Calculated properties

r2SCAN+rVV10 gives monoclinic GaAlS3 in Cm, no. 8 a net magnetization of 0.00 μB per atom.

DFT (r2SCAN) predicts that cubic Rb3Po4O12 in Im-3m, no. 229 has a net magnetization of 0.00 μB per atom.